According to r2SCAN+rVV10, the (100) surface plane of AlCs3Te3 (space group P21/c, #14) (outermost layer Cs, subsurface CsTe) has an isotropic surface stress f (tensile positive) of 0.1 N/m.